Relaxed structures from a DFT study of B on O's site in Zn2SnO4 (P4122)

They can include metastable forms and reference structures, such as a clean host or a free molecule. Learned potentials proposed many of the starting structures, and made any amorphous part.

A periodic cell (BO63Sn16Zn32, charge +2, atomic moments summing to 0.8 μB), relaxed in r2SCAN with forces of up to 0.20 eV/Å left:
112
Lattice="6.133 6.133 -8.6148 6.133 -6.133 -8.6148 -6.133 6.133 -8.6148" pbc="T T T"
Zn 4.758 6.116 -23.725
O 6.079 4.56 -23.609
O 4.537 3.172 -21.655
O 4.624 6.027 -21.581
Zn 6.098 4.613 -21.526
O 7.694 3.289 -21.446
Zn 4.216 7.69 -20.759
O 6.061 4.481 -19.458
O 2.893 4.552 -19.493
O 2.92 1.586 -19.287
O 6.192 1.61 -19.318
O 9.034 1.586 -19.279
Sn 7.576 3.104 -19.34
O 2.932 7.747 -19.335
Zn 4.427 4.452 -18.295
O 4.799 6.307 -17.531
O 1.545 0.052 -17.263
O 7.674 0.069 -17.276
O 1.571 2.941 -17.299
O 7.698 2.955 -17.282
O 1.679 6.19 -17.303
Sn 3.17 7.567 -17.289
O 1.647 9.044 -17.307
O 10.665 0.045 -17.189
Sn 3.034 1.431 -17.218
Zn 6.115 1.387 -17.236
Sn 9.176 1.435 -17.214
Zn 0.063 7.475 -17.215
O 4.541 0.075 -17.132
O 4.531 2.92 -17.123
Zn 1.547 10.694 -16.154
Zn 1.566 4.595 -16.146
Zn 7.669 4.561 -16.087
O 3.205 1.598 -15.153
O -0.043 7.708 -15.155
O 3.256 7.663 -15.201
Zn 4.78 0.01 -15.077
O -0.088 1.567 -15.136
O 6.063 1.598 -15.126
O 9.349 1.583 -15.141
Sn -1.442 3.098 -15.11
Sn 4.688 3.095 -15.065
O -0.073 4.598 -15.05
Zn -1.41 6.157 -15.088
Sn -1.444 9.187 -15.126
O 3.212 4.597 -14.97
O 6.026 4.623 -15.007
O 3.168 -1.574 -14.939
Zn 4.712 6.161 -14.896
Zn 1.547 1.733 -14.131
Zn 7.677 1.57 -14.021
Zn 1.565 7.704 -14.016
O 4.549 -2.972 -12.972
O 4.636 -0.106 -13.011
O -1.589 3.227 -13.028
O 4.538 3.193 -12.999
Zn -0.008 4.868 -12.978
O -1.604 6.105 -13.001
Sn 3.142 -1.471 -12.87
Sn 9.203 -1.468 -12.948
Zn 6.193 -1.398 -12.943
O 7.755 -0.045 -12.881
O 1.488 3.257 -12.89
Sn 3.019 4.661 -12.861
Zn 6.111 4.743 -12.882
O 4.525 6.028 -12.863
O 1.579 6.119 -12.86
O 7.708 -2.929 -12.834
O 7.707 3.201 -12.826
O 1.813 0.196 -12.725
Zn 4.759 1.533 -11.959
Zn -1.557 7.686 -11.823
Zn 4.556 7.666 -11.788
B 1.955 0.638 -11.425
O 3.022 1.309 -10.873
O -0.077 4.722 -10.854
Sn 7.544 -3.08 -10.756
O 2.936 -1.585 -10.844
O 6.193 -1.567 -10.837
Zn 7.525 -0.023 -10.772
Sn 1.073 3.073 -10.786
O 2.784 4.42 -10.823
O -3.237 4.57 -10.844
O 6.15 4.557 -10.795
Zn 1.368 6.165 -10.766
O 6.183 -4.577 -10.695
O 6.23 1.544 -10.697
Sn 7.544 3.091 -10.746
Zn 0.333 0.128 -10.22
Zn 4.582 -1.578 -9.704
Zn -1.633 4.632 -9.665
Zn 4.48 4.565 -9.722
Sn 3.092 1.395 -8.667
O 1.614 2.897 -8.701
Zn 6.105 -4.774 -8.626
O 4.586 0.05 -8.588
O 4.545 2.894 -8.589
O 4.542 -3.213 -8.544
O 1.52 0.105 -8.532
O -1.497 2.941 -8.507
Zn 0.15 1.581 -8.222
Zn 1.572 4.596 -7.544
O 3.2 1.574 -6.58
O 3.196 -1.564 -6.371
Sn -1.475 3.097 -6.412
O -0.054 4.547 -6.416
O 3.219 4.556 -6.398
O -0.106 1.575 -6.314
Zn 1.623 1.547 -5.327
Sn 3.046 -1.414 -4.301
O 1.537 -0.067 -4.23
Zn 1.35 -0.008 -2.135

A periodic cell (BO63Sn16Zn32, charge +5), relaxed in r2SCAN with forces of up to 0.35 eV/Å left:
112
Lattice="6.133 6.133 -8.6148 6.133 -6.133 -8.6148 -6.133 6.133 -8.6148" pbc="T T T"
O 6.02 4.576 -23.558
O 4.522 3.182 -21.615
Zn 6.133 4.335 -21.477
O 4.797 6.24 -21.527
O 7.762 3.207 -21.421
Zn 3.852 7.798 -20.772
O 2.983 4.577 -19.485
O 6.236 4.593 -19.45
O 2.933 1.584 -19.297
O 6.202 1.591 -19.316
O 9.094 1.621 -19.292
Sn 7.6 3.058 -19.314
O 2.827 7.701 -19.236
Zn 4.593 4.598 -18.275
O 7.723 0.056 -17.293
O 10.737 0.093 -17.252
O 1.557 2.916 -17.297
O 7.767 2.954 -17.273
O 1.58 6.197 -17.253
O 1.567 9.077 -17.27
O 1.527 0.111 -17.216
O 4.559 0.059 -17.169
Sn 3.079 1.446 -17.238
Zn 6.126 1.358 -17.224
Sn 9.205 1.449 -17.242
O 4.573 2.944 -17.155
O 4.625 6.259 -17.215
Zn 0.009 7.493 -17.218
Sn 3.067 7.583 -17.187
Zn 1.579 4.579 -16.153
Zn 10.731 -0.179 -15.341
O 3.284 1.595 -15.176
Zn 4.742 0.031 -15.078
O 9.429 1.5 -15.144
O 6.092 1.577 -15.145
Sn 4.754 3.11 -15.098
Zn -1.334 6.092 -15.063
Zn 4.756 6.16 -15.056
O -0.056 7.686 -15.12
O 3.223 7.726 -15.131
Sn -1.456 9.139 -15.088
O 9.326 -1.585 -14.972
O 6.055 -1.517 -14.973
Sn -1.454 3.068 -15.044
O -0.019 4.472 -14.981
O 3.216 4.563 -14.987
O 6.098 4.613 -15
O 3.165 -1.553 -14.937
O -0.063 1.428 -14.525
Zn 7.667 1.584 -14.042
Zn 1.899 1.847 -13.962
Zn 1.574 7.65 -14.016
B -0.101 0.585 -13.422
O 4.609 -2.921 -12.988
O 4.476 -0.02 -12.953
O -1.591 3.221 -12.986
O 4.538 3.22 -13.013
O -1.531 6.059 -12.971
O 4.594 6.11 -12.984
Sn 3.152 -1.525 -12.892
Sn 9.178 -1.496 -12.916
Zn 6.158 -1.326 -12.911
O 7.844 0.006 -12.853
Sn -3.07 4.737 -12.906
Zn 0.018 4.755 -12.886
Sn 3.108 4.771 -12.928
Zn 6.143 4.79 -12.917
O 7.699 -2.899 -12.833
O 1.119 0.218 -12.845
O 7.793 3.154 -12.801
O 1.569 6.087 -12.834
O 1.605 3.27 -12.725
Zn 4.589 1.604 -11.85
Zn -1.563 7.63 -11.806
O 2.935 -1.527 -10.854
O 6.234 -4.542 -10.778
Sn 7.595 -3.042 -10.764
O 6.214 -1.538 -10.84
O 0.062 4.496 -10.777
O -3.212 4.558 -10.833
O 6.206 4.616 -10.843
O 3.016 4.654 -10.829
Zn 1.37 6.186 -10.782
Zn 1.475 -0.099 -10.667
Zn 7.489 0.015 -10.722
O 2.769 1.536 -10.691
O 6.148 1.587 -10.688
Sn 7.52 3.104 -10.717
Sn 1.607 3.239 -10.67
Zn 4.652 -1.572 -9.658
Zn -1.595 4.57 -9.66
Zn 4.649 4.566 -9.704
Zn 6.127 -4.74 -8.798
O 1.524 0.078 -8.671
O 1.52 2.891 -8.676
Sn 3.07 1.402 -8.576
O 4.657 -3.265 -8.473
O 4.561 0.038 -8.547
O -1.53 2.909 -8.52
O 4.506 2.933 -8.537
Zn 0.037 1.388 -8.399
Zn 1.572 -1.548 -7.491
Zn -4.595 4.597 -7.522
Zn 1.494 4.613 -7.51
O 3.189 1.56 -6.527
O 3.221 -1.583 -6.37
O -0.054 1.598 -6.431
Sn -1.429 3.09 -6.442
Zn 1.559 1.565 -5.322
O 1.574 -0.056 -4.242
Zn -1.525 1.562 -3.239
Zn 1.426 0.019 -2.156

A periodic cell (BO63Sn16Zn32, charge +4, atomic moments summing to 0.7 μB), relaxed in r2SCAN with forces of up to 0.25 eV/Å left:
112
Lattice="6.133 6.133 -8.6148 6.133 -6.133 -8.6148 -6.133 6.133 -8.6148" pbc="T T T"
O 6.022 4.574 -23.554
O 4.512 3.183 -21.606
Zn 6.118 4.33 -21.454
O 4.861 6.237 -21.514
O 7.756 3.213 -21.422
Zn 4.156 7.826 -20.565
O 2.983 4.584 -19.491
O 6.245 4.604 -19.441
O 2.93 1.589 -19.297
O 6.216 1.594 -19.311
O 9.099 1.621 -19.282
Sn 7.608 3.064 -19.314
O 2.859 7.712 -19.245
Zn 4.6 4.606 -18.273
O 7.719 0.075 -17.267
O 10.72 0.075 -17.269
O 1.563 2.92 -17.298
O 7.773 2.965 -17.269
O 1.585 6.194 -17.259
O 1.571 9.077 -17.28
O 1.527 0.113 -17.218
O 4.559 0.069 -17.163
Zn 6.129 1.367 -17.222
Sn 3.079 1.45 -17.24
Sn 9.205 1.452 -17.231
O 4.577 2.952 -17.155
O 4.624 6.263 -17.213
Zn 0.013 7.494 -17.215
Sn 3.066 7.584 -17.183
Zn 1.581 4.581 -16.143
Zn 1.532 10.724 -16.142
Zn 10.731 -0.182 -15.351
O 3.304 1.588 -15.187
Zn 4.769 0.03 -15.077
O 9.431 1.496 -15.138
O 6.107 1.59 -15.136
Sn 4.758 3.116 -15.09
Zn -1.358 6.095 -15.071
O -0.047 7.68 -15.107
O 3.226 7.73 -15.13
Sn -1.444 9.135 -15.084
O 9.337 -1.584 -14.967
O 6.066 -1.524 -14.98
Sn -1.448 3.051 -15.034
O -0.036 4.48 -14.993
O 3.215 4.562 -14.971
O 6.096 4.622 -15.002
Zn 4.744 6.157 -15.046
O 3.161 -1.554 -14.948
O -0.053 1.405 -14.561
Zn 7.687 1.595 -14.006
Zn 1.909 1.864 -13.998
Zn 1.584 7.65 -14.004
B -0.051 0.556 -13.457
O 4.586 -2.912 -12.989
O 4.49 -0.021 -12.964
O -1.587 3.232 -12.977
O 4.542 3.208 -13.01
O -1.557 6.075 -12.98
O 4.576 6.09 -12.959
Sn 3.124 -1.488 -12.905
Sn 9.167 -1.485 -12.925
Zn 6.144 -1.328 -12.909
O 7.809 -0.011 -12.854
O 1.18 0.189 -12.916
Sn 3.088 4.736 -12.883
Zn 0.016 4.803 -12.898
Zn 6.134 4.78 -12.913
O 7.697 -2.908 -12.834
O 7.747 3.192 -12.806
O 1.568 3.285 -12.807
O 1.579 6.102 -12.824
Zn 4.575 1.597 -11.828
Zn -1.55 7.628 -11.793
O 2.926 -1.52 -10.863
O 6.227 -4.538 -10.779
Sn 7.591 -3.038 -10.763
O 6.208 -1.541 -10.831
O 2.895 4.532 -10.818
O -3.228 4.566 -10.829
O 0.022 4.577 -10.802
O 6.179 4.608 -10.825
Zn 1.46 -0.041 -10.667
Zn 7.5 0.017 -10.729
O 2.864 1.515 -10.691
O 6.169 1.576 -10.692
Sn 1.389 3.072 -10.73
Sn 7.513 3.104 -10.729
Zn 1.378 6.132 -10.743
Zn 4.633 -1.552 -9.657
Zn 4.557 4.536 -9.743
Zn -1.592 4.593 -9.669
Zn 6.118 -4.756 -8.799
O 1.549 0.08 -8.656
Sn 3.083 1.432 -8.601
O 1.558 2.906 -8.647
O 4.664 -3.269 -8.473
O 4.567 0.044 -8.534
O -1.549 2.929 -8.522
O 4.546 2.932 -8.526
Zn 0.049 1.409 -8.45
Zn 1.573 -1.531 -7.489
Zn 1.504 4.591 -7.541
O -0.068 1.593 -6.45
O 3.198 1.562 -6.531
O 3.22 -1.602 -6.359
Sn -1.429 3.097 -6.445
Zn 1.553 1.562 -5.35
Sn 3.049 -1.396 -4.287
O 1.562 -0.045 -4.242
Zn -1.534 1.564 -3.245
Zn 1.4 0.016 -2.159

A periodic cell (BO63Sn16Zn32, charge -3), relaxed in r2SCAN with forces of up to 0.17 eV/Å left:
112
Lattice="6.133 6.133 -8.6148 6.133 -6.133 -8.6148 -6.133 6.133 -8.6148" pbc="T T T"
Zn 4.756 6.114 -23.693
O 6.096 4.564 -23.623
O 4.578 3.208 -21.605
O 4.554 6.067 -21.611
O 7.721 3.184 -21.46
Sn 3.078 4.69 -21.532
Zn 6.131 4.761 -21.539
Zn 4.516 7.686 -20.512
O 6.19 4.527 -19.472
O 2.939 4.566 -19.45
Sn 7.578 3.048 -19.397
O 6.202 1.548 -19.332
O 2.932 1.593 -19.294
O 9.083 1.576 -19.308
O 2.903 7.719 -19.302
Zn 4.621 4.607 -18.307
O 1.568 0.064 -17.278
O 1.571 2.941 -17.309
O 7.705 2.899 -17.326
O 1.572 6.208 -17.281
O 1.552 9.068 -17.326
O 4.558 0.088 -17.174
O 7.69 0.107 -17.249
O 10.714 0.069 -17.171
Zn -0.001 1.371 -17.226
Sn 3.06 1.446 -17.226
Zn 6.135 1.385 -17.23
Sn 9.206 1.43 -17.241
O 4.58 6.223 -17.176
Sn 3.063 7.601 -17.224
O 4.547 2.949 -17.138
Zn 7.683 4.517 -16.143
Zn 1.556 4.599 -16.146
Zn 1.568 10.688 -16.143
O 3.183 1.596 -15.156
O 9.332 1.589 -15.164
O 3.221 7.716 -15.166
Zn 4.728 0.014 -15.071
O -0.06 1.575 -15.121
O 6.063 1.583 -15.121
Sn -1.441 3.072 -15.078
Sn 4.686 3.073 -15.062
Zn 4.727 6.137 -15.059
Zn -1.382 6.161 -15.072
O -0.019 7.699 -15.111
Sn -1.427 9.189 -15.091
O 9.394 -1.537 -14.959
O -0.068 4.574 -15.028
O 3.187 4.553 -14.979
O 6.063 4.558 -15.013
O 6.05 -1.48 -14.933
Zn 7.688 1.555 -14.005
Zn 1.592 7.69 -14.005
Zn 1.54 1.568 -13.935
O 4.558 -2.937 -13.016
O 4.566 -0.064 -12.993
O -1.614 3.205 -13.026
O 4.557 3.202 -13.007
O -1.573 6.07 -12.965
O 4.555 6.052 -12.97
Sn 3.084 -1.46 -12.946
Zn 6.131 -1.357 -12.907
O 1.576 -0.11 -12.937
O 7.719 -0.048 -12.856
Sn 3.052 4.683 -12.882
Zn 0.005 4.775 -12.929
Zn 6.128 4.776 -12.923
O 1.571 6.08 -12.889
O 7.726 -2.92 -12.825
O 1.563 3.211 -12.797
O 7.703 3.206 -12.845
Zn -1.535 7.69 -11.858
Zn 4.577 7.683 -11.881
Zn 4.566 1.538 -11.85
O 2.96 -1.641 -10.889
O 0.011 1.436 -10.943
O -3.227 4.565 -10.854
O -0.027 4.634 -10.923
O 2.964 4.658 -10.866
Sn 7.566 -3.053 -10.768
O 6.194 -1.553 -10.808
Zn 1.412 0.001 -10.806
Zn 7.525 0.019 -10.767
O 2.964 1.404 -10.809
Sn 7.542 3.081 -10.771
O 6.181 4.584 -10.827
O 6.195 -4.556 -10.713
O 6.207 1.562 -10.749
Sn 1.342 3.027 -10.685
Zn 1.386 6.074 -10.724
Zn 4.543 -1.517 -9.686
Zn 4.524 4.537 -9.671
Zn -1.536 4.587 -9.703
O 1.602 -0.172 -8.76
O 4.561 0.081 -8.554
Zn 0.066 1.311 -8.634
Sn 3.006 1.434 -8.647
Zn 6.117 1.409 -8.616
O 4.558 -3.193 -8.534
B 1.405 2.861 -8.549
O -1.751 3.03 -8.522
O 4.734 2.951 -8.519
Zn 1.551 4.546 -7.551
Sn -1.348 3.08 -6.5
O 3.193 -1.594 -6.371
O 3.322 1.51 -6.413
O -2.921 4.542 -6.389
O -0.123 1.499 -6.291
Zn 1.611 1.573 -5.435
Sn 3.062 -1.423 -4.307
O 1.569 -0.051 -4.248
Zn 1.369 0.004 -2.158

A periodic cell (BO63Sn16Zn32, charge -1), relaxed in r2SCAN with forces of up to 0.23 eV/Å left:
112
Lattice="6.133 6.133 -8.6148 6.133 -6.133 -8.6148 -6.133 6.133 -8.6148" pbc="T T T"
Zn 4.791 6.136 -23.69
O 6.134 4.583 -23.616
O 4.599 3.227 -21.587
O 4.58 6.083 -21.602
O 7.765 3.157 -21.465
Sn 3.094 4.714 -21.548
Zn 6.144 4.78 -21.523
Zn 4.517 7.697 -20.515
O 2.921 4.562 -19.479
O 6.218 4.555 -19.462
Sn 7.59 3.065 -19.394
O 2.921 1.598 -19.311
O 6.199 1.58 -19.322
O 9.083 1.575 -19.308
O 2.885 7.734 -19.33
Zn 4.584 4.519 -18.37
O 1.551 0.088 -17.296
O 7.698 0.121 -17.254
O 7.712 2.899 -17.325
O 1.558 2.955 -17.335
O 1.566 6.221 -17.28
Sn 3.049 7.62 -17.268
O 1.562 9.09 -17.341
O 4.543 0.109 -17.171
O 10.726 0.079 -17.172
Zn 6.131 1.403 -17.22
Sn 9.22 1.439 -17.237
Sn 3.041 1.464 -17.232
O 4.47 6.131 -17.173
O 4.527 2.953 -17.127
Zn 1.522 4.592 -16.165
Zn 7.658 4.481 -16.111
O 9.333 1.59 -15.162
O 3.36 7.707 -15.189
Zn 4.715 0.068 -15.052
O -0.056 1.597 -15.108
O 3.167 1.593 -15.149
O 6.06 1.63 -15.118
Sn -1.458 3.078 -15.067
Zn 4.503 6.037 -15.089
O 0.071 7.717 -15.117
Sn -1.354 9.199 -15.058
O 9.453 -1.527 -14.961
O 6.051 -1.407 -14.979
Sn 4.651 3.078 -15.047
O -0.06 4.556 -14.994
O 5.982 4.637 -15.035
Zn -1.257 6.164 -15.008
O 3.112 4.509 -14.927
Zn 7.69 1.571 -14.005
Zn 1.65 7.65 -13.974
Zn 1.527 1.587 -13.903
Sn 3.108 -1.509 -12.985
O 4.546 -0.066 -12.964
O -1.633 3.215 -13.007
O 4.53 3.186 -12.979
O 4.506 6.048 -13.002
O 7.723 -2.909 -12.871
Zn 6.142 -1.335 -12.941
O 1.619 -0.117 -12.924
O 7.723 -0.038 -12.869
O 7.666 3.247 -12.863
Zn -0.002 4.684 -12.863
Zn 6.099 4.795 -12.937
O -1.548 6.041 -12.916
Sn 3.013 4.609 -12.793
O 1.576 6.047 -12.84
O 1.516 3.17 -12.682
Zn -1.535 7.695 -11.855
Zn 4.56 7.68 -11.889
Zn 4.502 1.534 -11.795
O 2.998 -1.641 -10.916
Zn 1.539 0.004 -10.871
O -3.283 4.604 -10.88
Sn 7.559 -3.058 -10.8
O 6.194 -1.555 -10.842
Zn 7.506 0.02 -10.781
O -0.014 1.39 -10.85
Sn 7.513 3.087 -10.794
O -0.03 4.628 -10.831
O 6.147 4.593 -10.84
O 6.178 -4.549 -10.744
O 6.178 1.565 -10.738
O 2.882 4.545 -10.739
Zn 1.356 6.116 -10.731
O 2.921 1.539 -10.649
Sn 1.245 3.035 -10.464
Zn 4.572 -1.531 -9.686
Zn -1.63 4.657 -9.726
Zn 4.549 4.546 -9.634
Zn -0.001 0.925 -8.884
O 1.604 -0.218 -8.767
Zn 6.13 -4.718 -8.611
Zn 6.109 1.4 -8.627
O -1.682 2.999 -8.619
O 4.565 -3.189 -8.527
O 4.583 0.049 -8.526
Sn 3.032 1.362 -8.516
O 4.658 2.918 -8.494
B 1.324 2.707 -8.109
Zn -4.567 4.595 -7.557
Zn 1.631 4.609 -7.569
O 0.38 1.978 -7.048
Sn -1.326 3.157 -6.613
O 3.174 -1.594 -6.375
O -2.911 4.54 -6.431
O 3.443 1.479 -6.337
Zn 1.72 1.618 -5.426
O -1.5 3.139 -4.518
Sn 3.039 -1.394 -4.33
O 1.527 -0.006 -4.318
Zn 1.34 0.018 -2.163

A periodic cell (BO63Sn16Zn32, charge +1), relaxed in r2SCAN with forces of up to 0.18 eV/Å left:
112
Lattice="6.133 6.133 -8.6148 6.133 -6.133 -8.6148 -6.133 6.133 -8.6148" pbc="T T T"
Zn 4.726 6.115 -23.691
O 4.563 3.182 -21.611
Zn 6.12 4.748 -21.565
O 4.555 6.07 -21.598
O 7.698 3.205 -21.472
Sn 3.08 4.673 -21.49
O 6.17 4.602 -19.455
O 6.163 1.642 -19.383
Sn 7.558 3.135 -19.403
O 2.918 4.527 -19.436
O 2.925 1.543 -19.266
O 9.047 1.6 -19.335
O 2.958 7.69 -19.283
Zn 4.568 4.564 -18.314
O 7.576 0.221 -17.494
Sn 9.213 1.486 -17.273
Zn 6.039 1.557 -17.292
O 1.561 2.902 -17.298
O 7.704 2.931 -17.335
O 1.557 6.177 -17.277
O 1.598 9.044 -17.301
O 10.642 0.06 -17.177
Sn 3.029 1.42 -17.183
Sn 3.058 7.539 -17.215
O 4.567 0.085 -17.132
O 4.519 2.937 -17.127
O 4.534 6.142 -17.146
Zn 1.586 4.558 -16.171
Zn 7.693 4.563 -16.128
Zn 1.544 10.685 -16.134
O 6.089 1.562 -15.156
O 9.308 1.562 -15.201
Zn 4.811 -0.031 -15.072
O -0.074 1.553 -15.125
O 3.182 1.585 -15.123
Sn -1.45 3.042 -15.095
O -0.074 4.544 -15.101
Zn -1.415 6.12 -15.109
Zn 4.762 6.103 -15.06
O -0.065 7.659 -15.122
O 3.216 7.657 -15.144
Sn -1.427 9.162 -15.072
Sn 4.696 3.045 -15.049
O 3.191 4.514 -14.957
O 6.075 4.544 -15.001
O -0.085 10.689 -15.033
O 6.045 -1.639 -14.854
O 9.341 -1.633 -14.928
Zn 7.689 1.525 -13.987
Zn 1.532 1.569 -13.961
Zn 1.558 7.72 -14.038
Zn 0.067 4.691 -13.108
O 4.51 -2.978 -12.982
O 4.586 -0.097 -13.025
O -1.514 3.202 -13.003
O 4.583 3.181 -12.991
O 1.576 6.029 -12.965
O 4.587 6.049 -12.975
Sn 3.065 -1.434 -12.949
O 1.546 -0.081 -12.905
O 7.71 -0.085 -12.851
Sn -3.02 4.672 -12.899
Sn 3.107 4.655 -12.891
Zn 6.17 4.733 -12.914
O -1.48 6.003 -12.923
O 7.729 -2.971 -12.808
Zn 6.123 -1.414 -12.848
O 7.759 3.182 -12.824
O 1.515 3.246 -12.716
Zn 4.671 1.497 -11.895
Zn -1.604 7.678 -11.867
Zn -1.544 1.543 -11.844
Zn 4.591 7.669 -11.849
Zn 1.391 6.357 -11.075
O 2.937 -1.587 -10.879
O 3.033 1.383 -10.856
O 6.195 -1.593 -10.801
Zn 1.393 -0.001 -10.818
Zn 7.528 -0.027 -10.758
Sn 7.593 3.037 -10.756
O -3.155 4.522 -10.827
O 6.229 4.544 -10.819
O 2.982 4.58 -10.841
O 6.186 -4.604 -10.696
Sn 7.559 -3.104 -10.749
O 6.232 1.539 -10.713
O 0.057 1.597 -10.689
Sn 1.623 2.947 -10.64
O 0.343 4.703 -10.14
Zn 4.564 -1.528 -9.693
Zn 4.622 4.553 -9.667
Zn -1.688 4.551 -9.529
B 1.049 5.039 -8.969
O 1.539 -0.024 -8.7
Zn -0.03 1.241 -8.651
Sn 3.02 1.433 -8.675
O -4.579 6.163 -8.655
Zn 6.125 -4.787 -8.606
O 4.528 0.072 -8.561
Zn 6.115 1.363 -8.621
O 4.553 -3.195 -8.549
O -1.561 2.88 -8.496
O 4.6 2.922 -8.522
Zn 1.555 4.205 -7.26
O -0.01 1.558 -6.564
O 3.192 1.568 -6.545
O 3.215 -1.595 -6.357
Sn -1.447 3.011 -6.418
O -2.929 4.513 -6.396
Zn 1.574 1.52 -5.359
O 1.613 -0.089 -4.232
Zn 1.393 -0.022 -2.145

A periodic cell (BO63Sn16Zn32, charge +3), relaxed in r2SCAN with forces of up to 0.21 eV/Å left:
112
Lattice="6.133 6.133 -8.6148 6.133 -6.133 -8.6148 -6.133 6.133 -8.6148" pbc="T T T"
Zn 4.8 6.138 -23.668
O 4.545 3.233 -21.658
O 4.569 6.062 -21.611
O 7.712 3.135 -21.474
Sn 3.064 4.712 -21.513
Zn 6.131 4.717 -21.537
Zn 4.543 7.647 -20.478
O 2.927 4.527 -19.459
Sn 7.571 3.007 -19.41
O 6.191 4.504 -19.436
O 9.042 1.564 -19.321
O 6.006 1.687 -19.303
O 2.944 7.681 -19.3
O 2.856 1.567 -19.241
Zn 4.573 4.531 -18.304
Sn 9.26 1.456 -17.306
O 7.672 2.823 -17.31
O 1.56 2.927 -17.289
O 1.581 6.174 -17.277
O 1.617 9.043 -17.299
O 1.583 0.048 -17.243
Zn 0.039 1.399 -17.182
Sn 3.041 1.454 -17.168
Zn 6.067 1.511 -17.224
Zn 0.024 7.476 -17.236
Sn 3.082 7.53 -17.237
O 4.596 0.115 -17.137
O 10.741 0.091 -17.13
O 4.513 2.945 -17.071
O 4.526 6.105 -17.125
Zn 1.616 4.572 -16.164
Zn 7.672 4.51 -16.1
Zn 1.566 10.684 -16.134
O 9.286 1.563 -15.216
O 3.245 7.66 -15.164
O -0.063 1.602 -15.069
O 3.188 1.57 -15.093
O 6.067 1.563 -15.119
O -0.085 4.512 -15.137
Zn -1.335 6.113 -15.061
O -0.064 7.676 -15.138
Sn -1.424 9.183 -15.103
O 9.374 -1.567 -14.987
Zn 4.715 0.006 -15.035
Sn 4.672 3.058 -14.987
O 6.065 4.547 -14.961
Zn 4.723 6.095 -15.022
O -0.06 10.678 -15.034
O 3.17 4.514 -14.872
Zn 1.592 7.701 -14.094
Zn 7.677 1.592 -13.973
Zn 1.563 1.478 -13.947
Zn 0.212 4.3 -13.25
O 1.501 5.95 -13.051
O 4.579 -2.959 -13.013
O 4.565 -0.102 -12.99
O -1.491 3.222 -12.993
Sn 3.072 -1.489 -12.93
Zn 6.117 -1.397 -12.889
O 1.562 -0.131 -12.865
O 7.689 -0.07 -12.905
O 4.549 3.216 -12.892
Sn -2.993 4.713 -12.859
Zn 6.184 4.765 -12.896
O 4.566 6.057 -12.903
O 7.725 -2.938 -12.834
O 7.782 3.22 -12.809
Sn 3.091 4.705 -12.788
O -1.46 6.095 -12.847
O 1.653 3.151 -12.582
Zn -1.833 7.886 -11.858
Zn 4.648 1.488 -11.842
Zn 0.185 6.293 -11.719
O 2.926 -1.645 -10.86
O 6.189 -1.55 -10.825
Zn 1.405 -0.132 -10.766
Zn 7.529 -0.011 -10.766
O -3.125 4.533 -10.803
O 6.237 4.561 -10.802
O 6.173 -4.569 -10.678
Sn 7.526 -3.061 -10.75
O -0.014 1.412 -10.701
O 3.027 1.359 -10.715
O 6.234 1.558 -10.699
Sn 7.607 3.052 -10.75
O 2.858 4.825 -10.585
Sn 1.46 2.766 -10.543
O 0.465 4.81 -10.402
B 1.705 5.274 -9.932
Zn 4.573 -1.555 -9.713
Zn 4.743 4.598 -9.566
Zn -1.687 4.583 -9.464
O 1.712 5.994 -8.751
O 4.548 -3.191 -8.552
O 1.578 -0.019 -8.649
Zn -0.04 1.164 -8.598
Sn 3.115 1.331 -8.623
O 4.608 0.012 -8.53
O -1.515 2.874 -8.534
O 4.531 2.916 -8.548
Zn 1.564 4.747 -7.185
O -0.024 1.534 -6.551
O 3.201 1.577 -6.556
Sn 4.624 -3.091 -6.503
Sn -1.419 3.015 -6.454
O -2.909 4.504 -6.389
O -0.099 4.562 -6.41
O 3.22 -1.557 -6.323
Zn 1.562 1.535 -5.371
O 1.635 -0.057 -4.207
Zn -1.558 1.573 -3.201
Zn 1.368 0.011 -2.112
